Relaxed structures from a DFT study of interstitial Ga near the interface of amorphous HfO2 on amorphous InGaZn4O7

They can include metastable forms and reference structures, such as a clean host or a free molecule. Learned potentials proposed many of the starting structures, and made any amorphous part.

A periodic cell (Ga12Hf40In11O157Zn44, charge +1), relaxed in r2SCAN:
264
Lattice="11 0 0 0 11 0 0 0 26.5684" pbc="T T T"
O 4.389 8.648 0.06
O 0.066 6.684 0.392
O 3.064 6.397 0.613
O 6.847 9.041 0.835
In 1.518 2.322 0.986
O 9.793 8.827 0.981
Zn 7.341 7.167 1.08
O 6.251 5.561 1.282
Zn 5.886 1.819 1.431
Zn 2.95 8.3 1.419
O 1.89 9.892 1.433
In 8.144 10.574 1.536
O 5.149 10.983 1.508
O 1.478 4.321 1.568
Zn 4.482 5.898 1.965
Zn 10.135 7.178 2.016
Zn 0.068 9.953 1.977
O 10.868 1.648 2.172
Zn 3.35 10.977 2.237
O 7.691 1.501 2.429
Zn 5.622 9.179 2.442
O 5.301 3.353 2.482
O 2.664 1.752 2.612
O 8.902 4.136 2.728
Zn 6.926 4.348 2.693
O 8.376 7.128 2.834
O 4.352 7.789 2.783
Ga 9.259 2.354 2.858
Zn 1.504 5.146 3.287
O 7.137 9.95 3.509
O 3.467 5.463 3.635
O 0.119 6.486 3.637
Zn 0.961 1.887 3.818
In 3.749 3.213 3.774
O 10.449 9.349 3.811
O 4.078 10.493 4.042
In 8.98 5.634 4.243
Zn 5.879 0.238 4.341
Zn 8.179 8.596 4.348
O 1.761 3.539 4.521
Ga 3.732 7.132 4.491
O 2.244 8.355 4.527
O 9.92 1.905 4.618
O 7.018 4.865 4.64
Ga 0.435 7.996 4.693
Zn 10.125 10.986 4.812
O 5.065 2.042 5.004
O 1.322 0.309 5.13
Ga 2.778 10.035 5.197
Zn 6.376 3.339 5.525
O 8.273 7.204 5.668
O 5.083 7.411 5.687
O 10.042 4.955 5.931
Zn 1.042 4.687 6.004
Zn 6.502 6.131 6.142
O 8.895 10.373 6.139
Zn 9.567 3.06 6.214
O 2.311 6.08 6.38
O 6.04 10.851 6.353
O 0.069 7.973 6.487
Ga 1.214 1.361 6.676
Zn 5.392 9.002 6.743
Zn 4.699 1.288 6.754
O 7.763 2.426 6.788
O 5.331 4.494 6.901
O 3.326 9.493 6.9
Ga 7.701 0.499 6.956
O 0.472 2.995 6.98
In 9.472 6.612 7.342
O 2.885 1.135 7.419
Zn 10.237 9.571 7.376
Zn 3.691 5.29 7.492
Zn 1.972 7.64 7.566
O 0.101 0.32 7.716
O 7.616 5.545 7.957
O 6.361 8.351 8.347
In 6.578 3.655 8.438
O 5.245 2.006 8.5
Ga 2.675 10.453 8.472
O 10.685 5.584 8.742
O 7.706 0.268 8.765
Zn 0.654 3.904 8.767
O 9.426 8.39 8.751
O 1.443 9.088 8.804
O 2.613 4.138 8.917
O 3.514 6.904 8.873
Zn 3.334 2.35 9.204
Zn 4.645 8.367 9.447
Ga 0.237 0.938 9.454
Zn 5.752 0.545 9.639
In 6.731 6.465 9.606
O 4.2 10.254 9.603
O 2.04 0.768 9.834
O 10.67 2.607 9.833
In 7.723 9.346 9.798
O 5.358 4.891 10.04
In 10.964 8.952 10.324
Zn 8.277 1.36 10.429
O 7.376 3.122 10.414
O 10.105 10.882 10.39
In 3.302 5.51 10.455
Ga 10.279 5.932 10.475
O 8.425 6.129 10.879
O 6.059 8.004 10.859
O 4.08 2.093 11.041
O 0.55 7.114 11.078
O 6.914 10.986 11.107
Zn 5.582 3.347 11.366
O 8.943 8.865 11.499
In 3.321 10.99 11.528
Zn 8.414 4.278 11.638
O 10.412 4.565 11.732
Zn 10.765 2.64 11.789
O 1.58 9.791 11.916
O 2.281 4.594 12.076
O 3.715 6.88 12.12
Zn 2.074 7.955 12.173
Zn 9.394 10.632 12.242
O 9.082 1.609 12.297
Zn 2.748 2.675 12.397
Zn 8.282 7.393 12.544
Ga 5.168 7.957 12.562
O 4.697 9.74 12.586
Zn 6.365 10.782 12.944
O 1.019 1.826 12.981
Zn 0.576 5.456 13.063
O 5.139 4.011 13.158
O 6.53 7.034 13.426
O 3.704 0.947 13.46
O 8.171 4.115 13.565
Zn 3.495 5.144 13.585
Zn 1.03 10.876 13.683
O 6.534 1.617 13.78
O 1.374 7.134 13.775
Ga 8.261 2.281 13.858
O 9.53 6.682 13.879
O 10.195 9.99 13.876
Zn 6.466 5.09 13.978
Zn 10.731 8.139 14.312
O 7.141 9.593 14.288
O 2.953 3.222 14.404
O 10.933 4.284 14.633
Zn 4.064 10.273 14.603
Hf 4.801 2.239 14.67
O 4.5 8.237 14.747
O 2.161 9.747 14.88
Hf 1.135 2.707 14.982
O 9.298 1.534 15.182
Hf 9.269 5.265 15.32
O 3.109 5.777 15.401
Hf 2.56 7.731 15.412
Hf 8.721 10.338 15.367
Hf 6.486 7.851 15.53
O 0.966 0.886 15.633
O 7.25 5.904 15.608
O 4.75 0.701 16.026
O 5.118 3.786 16.013
O 8.443 8.359 16.119
O 8.19 3.771 16.232
O 0.624 7.957 16.15
O 7.516 0.469 16.55
O 10.229 10.012 16.614
O 1.836 3.317 16.817
Hf 1.288 10.286 16.861
O 5.358 6.57 17.012
O 5.854 9.103 17.034
Hf 3.392 4.64 17.06
O 9.792 6.029 17.11
Hf 8.722 2.073 17.21
O 2.869 8.781 17.191
Hf 6.59 4.726 17.358
Hf 10.071 8.04 17.442
Hf 5.823 0.066 17.668
O 1.931 0.671 18.131
O 10.244 3.512 18.061
Hf 4.437 7.933 18.183
O 10.137 1.034 18.302
O 7.23 2.862 18.322
O 2.951 6.212 18.273
Hf 0.902 2.297 18.51
O 4.868 4.262 18.469
O 0.299 9.399 18.638
O 7.668 5.841 18.74
O 8.738 8.678 18.917
O 7.466 0.27 19.018
O 4.664 9.894 18.978
O 5.074 1.491 19.215
O 2.289 3.776 19.238
Hf 9.559 5.113 19.155
O 0.269 6.818 19.279
Hf 9.346 10.61 19.569
O 5.62 7.422 19.808
Hf 4.169 3.221 20.046
Hf 1.842 5.671 20.027
Hf 7.649 7.652 20.242
Hf 7.178 1.988 20.29
Hf 1.04 8.761 20.342
O 8.61 3.653 20.378
O 0.604 2 20.532
O 2.755 7.58 20.554
Hf 4.332 10.977 20.582
O 10.927 4.654 20.725
O 8.951 1.131 20.842
O 2.383 10.257 20.753
O 8.989 6.403 20.891
O 5.875 3.427 21.091
O 3.598 5.024 21.122
O 10.859 10.354 21.057
O 3.294 1.673 21.186
O 8.364 9.519 21.322
O 6.145 0.521 21.431
Hf 9.97 2.743 21.55
Hf 4.675 7.387 21.631
Hf 1.532 0.74 21.865
O 4.739 9.432 21.883
O 10.973 7.951 21.972
O 6.732 7.934 22.129
O 1.443 5.92 22.243
Hf 10.24 5.884 22.395
Hf 6.645 9.995 22.644
O 7.816 2.541 22.668
O 5.647 5.886 22.654
Hf 6.529 4.111 22.92
Hf 9.896 9.887 22.89
O 10.791 1.198 22.967
O 1.782 3.257 23
Hf 3.018 4.696 23.059
O 10.268 3.909 23.225
O 1.245 9.743 23.21
O 3.561 7.386 23.346
O 8.251 5.52 23.351
Hf 1.528 7.674 23.422
O 4.641 3.48 23.63
O 8.256 10.915 23.559
O 2.304 0.956 23.839
O 8.89 8.293 23.821
Hf 7.131 7.111 24.098
O 5.656 0.656 24.239
O 10.957 6.699 24.302
Hf 0.527 2.534 24.462
O 6.124 8.942 24.474
Hf 7.593 1.552 24.578
O 2.515 5.664 24.775
Hf 4 1.922 24.864
Zn 9.094 4.343 24.901
O 7.24 3.632 24.958
O 10.529 9.911 25.092
Hf 1.785 10.413 25.136
O 9.483 1.83 25.235
O 5.627 6.166 25.247
O 2.044 8.387 25.29
Hf 3.918 7.167 25.436
O 2.311 3.009 25.679
O 10.855 4.052 25.725
Hf 9.933 7.932 25.672
O 3.613 0.076 25.81
O 8.256 6.863 25.886
Hf 5.555 10.235 26.049
O 0.776 0.97 26.07
O 7.185 0.519 26.318
O 5.098 2.644 26.34
Zn 5.942 4.425 26.265
Ga 9.964 0.39 26.351
Hf 1.311 5.289 26.411

A periodic cell (Ga12Hf40In11O157Zn44, charge +3), relaxed in r2SCAN:
264
Lattice="11 0 0 0 11 0 0 0 26.5684" pbc="T T T"
O 4.442 8.606 0.122
O 0.039 7.206 0.505
O 2.989 6.442 0.645
O 9.749 10.014 0.807
In 1.396 2.561 0.864
O 6.789 8.962 0.97
Zn 7.27 7.09 1.064
O 6.162 5.519 1.282
O 1.956 9.889 1.393
Zn 5.839 1.826 1.46
O 1.212 4.542 1.474
Zn 2.984 8.299 1.474
O 5.182 10.975 1.535
O 10.521 1.681 1.629
In 7.874 10.523 1.754
Zn 4.418 5.908 1.996
Zn 3.329 0.086 2.145
Zn 10.066 7.022 2.051
Zn 0.245 9.77 2.062
O 7.65 1.476 2.441
O 2.449 1.819 2.522
O 5.223 3.312 2.51
Zn 5.517 9.105 2.555
Ga 9.192 2.415 2.743
O 8.801 4.177 2.732
Zn 6.814 4.369 2.732
O 8.374 7.133 2.745
O 4.273 7.732 2.893
Zn 1.478 5.16 3.244
O 3.422 5.412 3.641
O 0.073 6.457 3.673
O 6.985 9.934 3.668
Zn 0.942 1.889 3.793
In 3.678 3.208 3.803
O 10.457 9.336 3.758
O 3.953 10.579 3.986
In 8.864 5.708 4.265
Zn 5.73 0.278 4.39
O 10.032 1.892 4.391
O 1.69 3.56 4.484
O 2.178 8.36 4.518
Ga 3.598 7.033 4.635
O 6.93 4.904 4.652
Ga 0.383 7.974 4.699
Zn 10.175 10.973 4.81
Zn 8.007 8.872 4.859
O 4.999 2.069 5.034
O 1.264 0.316 5.124
Ga 2.72 10.03 5.172
Zn 6.352 3.347 5.549
O 8.194 7.222 5.721
O 5.018 7.407 5.736
O 9.983 4.98 5.901
Zn 0.995 4.753 5.952
Zn 9.572 3.064 6.131
O 8.869 10.33 6.071
Zn 6.421 6.132 6.204
O 2.354 6.134 6.261
O 6.001 10.841 6.371
O 0.024 7.956 6.485
O 7.797 2.382 6.641
Ga 1.184 1.393 6.672
Zn 4.675 1.303 6.787
Zn 5.307 8.998 6.799
Ga 7.682 0.496 6.935
O 0.45 3.041 6.916
O 5.281 4.486 6.91
O 3.269 9.499 6.88
O 2.847 1.142 7.4
In 9.424 6.616 7.377
Zn 10.318 9.575 7.441
Zn 3.648 5.313 7.511
Zn 1.969 7.692 7.542
O 10.969 0.419 7.66
O 7.564 5.552 7.973
O 6.334 8.362 8.359
O 5.225 2.02 8.505
In 6.501 3.704 8.488
Ga 2.645 10.479 8.471
O 7.7 0.288 8.736
Zn 0.617 3.909 8.741
O 10.676 5.599 8.726
O 9.397 8.403 8.743
O 1.317 9.178 8.71
O 2.58 4.169 8.888
O 3.441 6.946 8.854
Zn 3.294 2.38 9.216
Ga 0.192 0.96 9.43
Zn 4.629 8.37 9.487
Zn 5.727 0.559 9.647
O 4.162 10.262 9.589
In 6.729 6.49 9.651
O 1.999 0.797 9.805
O 10.642 2.631 9.822
In 7.717 9.372 9.799
O 5.318 4.924 10.036
Zn 8.262 1.39 10.416
O 7.349 3.151 10.418
In 10.951 8.972 10.356
O 10.073 10.893 10.363
In 3.255 5.545 10.457
Ga 10.295 5.943 10.472
O 8.44 6.144 10.876
O 6.051 8.036 10.877
O 4.065 2.107 11.025
O 0.591 7.123 11.028
O 6.908 0.007 11.085
Zn 5.562 3.369 11.385
In 3.307 0.015 11.531
O 8.951 8.881 11.498
Zn 8.425 4.293 11.642
O 10.426 4.58 11.726
Zn 10.776 2.655 11.785
O 1.569 9.807 11.886
O 2.287 4.609 12.083
O 3.717 6.91 12.095
Zn 2.081 7.979 12.168
Zn 9.396 10.659 12.237
O 9.082 1.629 12.276
Zn 2.751 2.691 12.412
Zn 8.298 7.409 12.552
Ga 5.159 7.98 12.601
O 4.696 9.774 12.575
Zn 6.37 10.803 12.933
O 1.022 1.851 12.988
Zn 0.578 5.464 13.072
O 5.145 4.032 13.166
O 3.706 0.983 13.449
O 6.547 7.034 13.414
O 8.192 4.129 13.567
Zn 3.499 5.159 13.599
Zn 1.032 10.914 13.698
O 6.543 1.635 13.763
Ga 8.273 2.296 13.848
O 1.387 7.145 13.761
O 9.558 6.688 13.87
O 10.215 10.007 13.858
Zn 6.489 5.096 13.982
Zn 10.747 8.156 14.296
O 7.165 9.599 14.257
O 2.971 3.248 14.413
O 10.955 4.3 14.642
Zn 4.077 10.299 14.591
Hf 4.817 2.26 14.67
O 4.521 8.235 14.695
O 2.18 9.77 14.867
Hf 1.161 2.734 15.002
O 9.318 1.543 15.162
Hf 9.299 5.285 15.332
Hf 8.739 10.356 15.341
O 3.124 5.799 15.421
Hf 2.575 7.751 15.391
Hf 6.515 7.854 15.502
O 0.979 0.906 15.635
O 7.284 5.911 15.611
O 4.767 0.705 16.008
O 5.15 3.797 16.021
O 0.642 7.983 16.133
O 8.47 8.366 16.089
O 8.233 3.784 16.239
O 7.536 0.489 16.523
O 10.233 10.04 16.609
O 1.875 3.347 16.837
Hf 1.306 10.299 16.855
O 5.383 6.562 17
O 5.876 9.109 16.983
Hf 3.434 4.669 17.083
O 9.831 6.043 17.133
Hf 8.764 2.073 17.194
O 2.899 8.776 17.177
Hf 6.626 4.723 17.359
Hf 10.076 8.062 17.41
Hf 5.855 0.069 17.635
O 1.966 0.686 18.105
O 10.283 3.521 18.077
Hf 4.478 7.935 18.156
O 10.178 1.047 18.299
O 7.276 2.86 18.319
O 3.003 6.222 18.331
Hf 0.948 2.308 18.514
O 4.914 4.256 18.487
O 0.311 9.396 18.626
O 7.704 5.834 18.763
O 8.761 8.66 18.907
O 7.519 0.262 18.984
O 4.748 9.875 18.958
O 5.127 1.483 19.211
Hf 9.59 5.099 19.174
O 2.339 3.769 19.286
O 0.345 6.834 19.367
Hf 9.39 10.599 19.528
O 5.652 7.41 19.799
Hf 4.223 3.212 20.064
Hf 1.896 5.659 20.08
Hf 7.684 7.632 20.234
Hf 7.225 1.958 20.259
Hf 1.07 8.732 20.329
O 8.642 3.63 20.401
O 0.648 1.983 20.535
O 2.424 10.263 20.583
Hf 4.383 10.948 20.553
O 2.77 7.575 20.652
O 8.995 1.095 20.843
O 10.954 4.644 20.756
O 9.033 6.396 20.919
O 10.911 10.333 21.04
O 5.936 3.374 21.119
O 3.685 5.063 21.144
O 3.355 1.639 21.182
O 8.386 9.503 21.3
O 6.197 0.492 21.425
Hf 10.011 2.707 21.557
Hf 4.726 7.357 21.614
Hf 1.61 0.681 21.805
O 4.748 9.409 21.892
O 6.754 7.926 22.13
O 10.996 7.97 22.06
O 1.468 5.913 22.304
Hf 10.294 5.871 22.402
O 7.938 2.502 22.731
O 5.752 5.848 22.66
Hf 6.658 9.983 22.655
Hf 9.904 9.894 22.809
Hf 6.635 4.064 22.922
O 10.889 1.184 22.966
O 1.948 3.344 23.008
Hf 3.191 4.785 23.113
O 1.617 9.73 23.059
O 10.378 3.877 23.234
O 8.349 5.487 23.407
O 3.625 7.207 23.35
Hf 1.616 7.698 23.396
O 8.298 10.884 23.56
O 4.751 3.474 23.662
O 8.896 8.257 23.747
O 2.372 1.008 23.795
Hf 7.14 7.059 24.069
O 5.765 0.58 24.256
Hf 0.723 2.549 24.37
O 0.034 6.726 24.476
O 6.127 8.88 24.5
Hf 7.638 1.489 24.614
Hf 4.072 1.896 24.85
O 10.726 9.806 24.816
Zn 9.202 4.159 24.879
O 2.543 5.63 24.868
O 7.314 3.592 24.977
Hf 1.875 10.408 25.029
O 5.654 6.115 25.249
O 2.175 8.381 25.25
O 9.516 1.861 25.319
Hf 3.959 7.146 25.473
Hf 9.895 8.093 25.527
O 2.467 2.908 25.667
O 0.025 4.068 25.724
O 3.7 0.019 25.758
O 8.242 7.034 25.914
O 0.861 0.934 26.009
Hf 5.611 10.171 26.064
Zn 5.979 4.381 26.234
O 5.242 2.554 26.32
Hf 1.156 5.645 26.341
O 7.367 0.348 26.35
Ga 10.104 0.671 26.564

A periodic cell (Ga12Hf40In11O157Zn44, net moment 1 μB), relaxed in r2SCAN:
264
Lattice="11 0 0 0 11 0 0 0 26.5684" pbc="T T T"
O 4.416 8.613 0.01
O 10.909 7.079 0.515
O 2.934 6.434 0.652
O 9.77 9.777 0.815
In 1.353 2.417 0.922
O 6.761 8.974 0.983
Zn 7.321 7.106 1.139
O 1.974 9.965 1.231
O 6.193 5.538 1.285
O 5.279 0.035 1.424
Zn 5.855 1.894 1.504
O 1.224 4.431 1.452
Zn 2.955 8.337 1.472
In 7.961 10.475 1.805
Zn 4.431 5.894 1.993
Zn 0.277 10.396 2.025
Zn 3.411 0.094 2.064
O 10.793 1.467 2.083
Zn 10.176 7.704 2.2
O 7.715 1.489 2.29
O 2.6 1.812 2.499
O 5.297 3.359 2.573
Zn 5.519 9.113 2.642
O 8.89 4.127 2.69
Zn 6.916 4.368 2.714
Ga 9.241 2.352 2.844
O 8.418 7.252 2.757
O 4.265 7.724 2.82
Zn 1.429 5.151 3.207
O 3.4 5.403 3.6
O 0.104 6.523 3.623
O 10.581 9.318 3.624
O 6.979 9.957 3.685
Zn 0.94 1.85 3.784
In 3.682 3.211 3.799
O 4.04 10.512 3.895
In 8.998 5.731 4.156
Zn 5.755 0.319 4.423
O 1.655 3.545 4.428
O 2.258 8.36 4.495
O 9.919 1.888 4.566
O 7.057 4.901 4.623
Ga 3.613 6.991 4.635
Ga 0.47 8 4.692
Zn 10.138 10.938 4.726
Zn 7.996 8.832 4.833
O 5.012 2.074 5.043
O 1.301 0.296 5.1
Ga 2.784 10.041 5.125
Zn 6.381 3.368 5.501
O 5.101 7.406 5.635
O 8.268 7.204 5.69
Zn 1.047 4.726 5.927
O 10.053 4.998 5.866
O 8.882 10.298 6.06
Zn 9.574 3.103 6.151
O 2.424 6.122 6.22
Zn 6.508 6.125 6.152
O 6.021 10.854 6.389
O 0.106 7.966 6.481
Ga 1.191 1.379 6.646
O 7.778 2.414 6.729
Zn 5.348 8.982 6.739
Zn 4.696 1.331 6.808
O 3.323 9.495 6.842
Ga 7.718 0.502 6.916
O 0.483 3.038 6.934
O 5.344 4.494 6.885
In 9.491 6.589 7.338
O 2.86 1.128 7.39
Zn 10.322 9.579 7.38
Zn 3.7 5.282 7.493
Zn 2.015 7.684 7.516
O 0.007 0.399 7.679
O 7.651 5.52 7.936
O 6.372 8.327 8.303
In 6.61 3.641 8.422
Ga 2.699 10.47 8.443
O 5.235 2.016 8.547
O 7.745 0.267 8.729
Zn 0.658 3.889 8.735
O 10.712 5.578 8.739
O 9.447 8.401 8.717
O 1.404 9.153 8.735
O 3.464 6.919 8.828
O 2.619 4.151 8.873
Zn 3.323 2.368 9.227
Ga 0.252 0.946 9.44
Zn 4.662 8.345 9.394
Zn 5.809 0.507 9.588
In 6.756 6.435 9.586
O 4.228 10.246 9.565
O 2.059 0.776 9.812
In 7.741 9.329 9.754
O 10.734 2.618 9.889
O 5.343 4.9 10.032
In 10.953 8.94 10.29
Zn 8.309 1.387 10.397
O 7.387 3.132 10.43
In 3.285 5.506 10.435
O 10.136 10.887 10.393
Ga 10.313 5.903 10.478
O 6.086 8.014 10.816
O 8.454 6.122 10.88
O 0.589 7.113 11.045
O 4.031 2.139 11.086
O 6.97 10.991 11.095
Zn 5.575 3.365 11.35
In 3.395 0.026 11.494
O 8.959 8.857 11.484
Zn 8.436 4.274 11.647
Zn 10.818 2.639 11.845
O 10.436 4.57 11.78
O 1.653 9.82 11.899
O 2.275 4.614 12.121
O 3.752 6.878 12.129
Zn 2.122 7.962 12.076
Zn 9.341 10.639 12.207
O 9.114 1.633 12.29
Zn 2.736 2.692 12.476
Zn 8.287 7.377 12.51
Ga 5.203 7.984 12.479
O 4.728 9.76 12.579
Zn 6.387 10.801 12.926
Zn 0.624 5.511 13.061
O 1.001 1.825 13.181
O 5.171 4.026 13.172
O 6.515 7.075 13.437
O 3.746 0.976 13.493
Zn 1.045 10.836 13.533
O 8.21 4.144 13.604
Zn 3.552 5.202 13.559
O 1.382 7.263 13.72
O 6.561 1.623 13.788
Ga 8.278 2.3 13.83
O 10.208 10.042 13.848
O 9.532 6.71 13.874
Zn 6.489 5.114 13.998
Zn 10.712 8.185 14.272
O 7.152 9.626 14.31
O 2.999 3.259 14.461
Zn 4.07 10.351 14.635
Hf 4.846 2.28 14.679
O 0.005 4.376 14.702
O 4.482 8.379 14.824
O 2.079 10.008 15.009
Hf 1.172 2.817 15.095
O 9.282 1.537 15.167
Hf 9.287 5.312 15.325
O 3.132 5.916 15.36
Hf 2.535 7.848 15.356
Hf 8.75 10.377 15.358
Hf 6.508 7.902 15.502
O 7.273 5.949 15.634
O 5.211 3.853 15.993
O 4.804 0.765 16.069
O 0.615 7.919 16.105
O 8.472 8.383 16.1
O 0.797 1.306 16.282
O 8.248 3.808 16.264
O 7.588 0.452 16.627
O 10.275 10.04 16.585
O 1.978 3.53 16.883
Hf 3.527 4.82 17.026
O 5.311 6.523 17.006
Hf 1.303 10.382 16.981
O 9.795 6.042 17.146
O 5.903 9.091 17.056
Hf 8.814 2.089 17.197
O 2.847 8.791 17.202
Hf 6.637 4.695 17.365
Hf 10.089 8.057 17.402
Hf 5.861 0.07 17.693
O 10.301 3.506 18.067
Hf 4.446 7.948 18.152
O 2.099 0.609 18.331
O 7.273 2.806 18.309
O 10.13 1.01 18.366
Hf 1.002 2.262 18.387
O 2.991 6.234 18.378
O 4.907 4.238 18.484
O 0.329 9.367 18.617
O 7.679 5.834 18.771
O 8.755 8.63 18.902
O 4.686 9.878 18.976
O 7.43 0.199 19.098
O 5.104 1.476 19.249
Hf 9.596 5.092 19.16
O 0.304 6.8 19.336
O 2.276 3.719 19.363
Hf 9.328 10.585 19.561
O 5.581 7.383 19.798
Hf 4.17 3.193 20.049
Hf 1.846 5.615 20.09
Hf 7.639 7.571 20.184
Hf 7.191 1.958 20.309
Hf 1.04 8.704 20.342
O 8.644 3.605 20.357
O 0.636 1.942 20.485
Hf 4.338 10.938 20.59
O 10.932 4.637 20.741
O 2.705 7.535 20.703
O 2.401 10.201 20.76
O 8.957 1.087 20.869
O 8.988 6.358 20.913
O 10.87 10.303 21.02
O 5.884 3.406 21.104
O 3.332 1.63 21.22
O 3.613 5.021 21.189
O 8.36 9.449 21.284
O 6.134 0.49 21.489
Hf 10.047 2.695 21.493
Hf 4.66 7.317 21.63
Hf 1.565 0.707 21.847
O 4.75 9.367 21.88
O 10.962 7.915 22.005
O 6.731 7.855 22.084
O 1.398 5.862 22.324
Hf 10.211 5.846 22.427
Hf 6.689 9.899 22.59
O 7.791 2.494 22.654
O 5.673 5.848 22.685
Hf 9.911 9.815 22.792
O 10.821 1.165 22.932
Hf 6.497 4.06 22.941
O 1.783 3.209 22.974
Hf 2.992 4.66 23.119
O 10.274 3.857 23.197
O 1.32 9.701 23.198
O 8.257 5.454 23.409
O 3.568 7.274 23.387
Hf 1.552 7.666 23.42
O 8.288 10.873 23.461
O 4.628 3.431 23.658
O 8.883 8.184 23.714
O 2.311 0.916 23.857
Hf 7.083 7.047 24.063
O 5.753 0.644 24.418
Hf 0.556 2.47 24.446
O 10.953 6.705 24.434
O 6.202 8.919 24.444
Hf 7.62 1.505 24.473
Hf 4.015 1.874 24.928
Zn 9.109 4.179 24.873
O 2.444 5.586 24.855
O 10.473 9.858 24.889
O 7.223 3.554 24.96
O 9.504 1.865 25.186
O 5.589 6.11 25.245
Hf 1.836 10.39 25.189
O 2.035 8.336 25.294
Hf 3.869 7.089 25.486
Hf 9.823 8.002 25.585
O 2.319 2.829 25.666
O 10.901 4.076 25.698
O 3.678 10.998 25.786
O 8.16 7 25.899
Ga 9.749 0.202 26.046
O 0.639 0.851 26.042
Hf 5.657 10.136 26.09
O 7.718 0.177 26.188
Zn 5.947 4.397 26.273
O 5.106 2.634 26.394
Hf 1.076 5.582 26.408
